First-principles data

Q: What does r2SCAN meta-GGA give for ordered Si₀.₁₂₅Ge₀.₈₇₅ (P4̄3m) (+2% biaxial strain parallel to (110))?
A: The cell volume per atom is 23.3 A^3/atom.